Simulation summary

We ran r2SCAN on Au5Sc4Sr (space group #123) and found that its width of hyperbolic range is 0.00 eV and its mean interband ε2 from 800 to 2500 nm is 29.

When Ga4IrRhY2 (space group #38) is calculated with r2SCAN, the width of hyperbolic range is 0.00 eV and the mean interband ε2 from 800 to 2500 nm is 27.

When CuGa6Rh (space group #65) is calculated with r2SCAN, the width of hyperbolic range is 0.00 eV and the mean interband ε2 from 800 to 2500 nm is 41.

When MoNb2Ti3 (space group #11) is calculated with r2SCAN, the width of hyperbolic range is 0.00 eV and the mean interband ε2 from 800 to 2500 nm is 66.

When Pd8Si2Te (space group C2/m) is calculated with r2SCAN, the width of hyperbolic range is 0.00 eV and the mean interband ε2 from 800 to 2500 nm is 37.

We ran r2SCAN on Ag2Ga3Zn3 (space group #12) and found that its width of hyperbolic range is 0.00 eV and its mean interband ε2 from 800 to 2500 nm is 55.

We ran r2SCAN on In3Mg2Ni2 (space group #12) and found that its width of hyperbolic range is 0.00 eV and its mean interband ε2 from 800 to 2500 nm is 32.

We ran r2SCAN on Nb2CoRh (space group P4/mmm) and found that its width of hyperbolic range is 0.00 eV and its mean interband ε2 from 800 to 2500 nm is 42.

We ran r2SCAN+rVV10 on KPt2Sb2Th (space group #164) and found that its width of hyperbolic range is 0.41 eV and its mean interband ε2 from 800 to 2500 nm is 14.

When Sr2Pd3Ga (space group P63/mmc) is calculated with r2SCAN, the width of hyperbolic range is 0.00 eV and the mean interband ε2 from 800 to 2500 nm is 30.

When BaPdO2 (space group P4/mmm) is calculated with r2SCAN, the width of hyperbolic range is 0.44 eV and the mean interband ε2 from 800 to 2500 nm is 1.4.

When InSr (space group #139) is calculated with r2SCAN, the width of hyperbolic range is 0.08 eV and the mean interband ε2 from 800 to 2500 nm is 31.